DFT results

Compound  Symmetry  Theory  v_L (polycrystal) [km s⁻¹]  Polycrystalline transverse sound velocity [km s⁻¹]  θ_D from elastic constants [K]
NpO2  Fm-3m  PET-OMat-S (machine-learned potential)  4.967  2.605  367.6
NbCu2  Fd-3m  PET-OMat-S (machine-learned potential)  5.265  2.703  374.8